We ran r2SCAN on Ni3Zn2In (P4/mmm, no. 123) and found that its average Bader charge of Ni is -0.27 e, its average Bader charge of Zn is 0.23 e and its average Bader charge of In is 0.35 e.

We ran r2SCAN+rVV10 on Ca2YMgTe4 (P2/m, no. 10) and found that its average Bader charge of Ca is 1.43 e, its average Bader charge of Y is 1.72 e, its average Bader charge of Mg is 1.64 e and its average Bader charge of Te is -1.56 e.

We ran r2SCAN on LaMgNi2 (P63/mmc, no. 194) and found that its average Bader charge of La is 1.26 e, its average Bader charge of Mg is 1.42 e and its average Bader charge of Ni is -1.34 e.

We ran r2SCAN on CuAl2CrTi2S8 (Cm, no. 8) and found that its average Bader charge of Cu is 0.59 e, its average Bader charge of Al is 2.34 e, its average Bader charge of Cr is 1.40 e, its average Bader charge of Ti is 1.72 e and its average Bader charge of S is -1.26 e.

We ran r2SCAN on Sr2ZnSi3 (Fmmm, no. 69) and found that its average Bader charge of Sr is 1.34 e, its average Bader charge of Zn is -0.32 e and its average Bader charge of Si is -0.78 e.

When YBi3Cr4O12 (Pm, no. 6) is calculated with r2SCAN+U, the average Bader charge of Y is 2.25 e, the average Bader charge of Bi is 1.97 e, the average Bader charge of Cr is 1.86 e and the average Bader charge of O is -1.30 e.

We ran r2SCAN+U on TiV3Sb2(PO4)6 (P1, no. 1) and found that its average Bader charge of Ti is 2.20 e, its average Bader charge of V is 2.07 e, its average Bader charge of Sb is 2.10 e, its average Bader charge of P is 3.89 e and its average Bader charge of O is -1.50 e.

When KHfS2F (P21/m) is calculated with r2SCAN, the average Bader charge of K is 0.87 e, the average Bader charge of Hf is 2.40 e, the average Bader charge of S is -1.24 e and the average Bader charge of F is -0.78 e.

When ordered Ba0.25Sr0.75 (P2/m, no. 10) is calculated with r2SCAN, the average Bader charge of Ba is 0.36 e and the average Bader charge of Sr is -0.12 e.

We ran r2SCAN on ZrTa2C2 (Immm, no. 71) and found that its average Bader charge of Zr is 1.68 e, its average Bader charge of Ta is 1.28 e and its average Bader charge of C is -2.12 e.

We ran r2SCAN on Hf2NbN3 (C2/m, no. 12) and found that its average Bader charge of Hf is 2.13 e, its average Bader charge of Nb is 1.59 e and its average Bader charge of N is -1.95 e.

When Ca2Cu2Ge3 (Cmcm, no. 63) is calculated with r2SCAN, the average Bader charge of Ca is 1.37 e, the average Bader charge of Cu is -0.18 e and the average Bader charge of Ge is -0.80 e.

When Fr2NaSb (P63/mmc, no. 194) is calculated with r2SCAN+rVV10, the average Bader charge of Fr is 0.60 e, the average Bader charge of Na is 0.76 e and the average Bader charge of Sb is -1.95 e.

We ran r2SCAN on Zr5Sb3 (Pnma) and found that its average Bader charge of Zr is 1.03 e and its average Bader charge of Sb is -1.71 e.

We ran r2SCAN on Hf2V3Fe (P63/mmc) and found that its average Bader charge of Hf is 1.04 e, its average Bader charge of V is -0.17 e and its average Bader charge of Fe is -1.58 e.

We ran r2SCAN on Ti4Ru7Ge6 (Im-3m, no. 229) and found that its average Bader charge of Ti is 1.52 e, its average Bader charge of Ru is -0.65 e and its average Bader charge of Ge is -0.26 e.